DFT results

r2SCAN run on amorphous InGaZnO4 of low density (5.53 g/cm³), O atom (bonded to 3 In and 1 Zn; 2.70 Å from the defect) at an O vacancy holding one H (charge -1; as H on metal; the missing O was bonded to 4 In; nearest metals In at 1.9 Å, In at 2.0 Å, In at 2.5 Å, In at 2.7 Å and Ga at 3.6 Å) (remark: such values missed their lab check; a learned potential made the glass; metals trap two of the electrons, and in HSE06 such forms are almost never as stable as charge +1; includes a lasting rearrangement of the glass) finished: ¹⁷O QCC (C_Q) = 0.72 MHz, electric field gradient asymmetry parameter = 0.52